## rhombohedral LiNaKSb [#160]
MACE-MPA-0 (machine-learned potential) results
enthalpy of formation: -0.5 eV per atom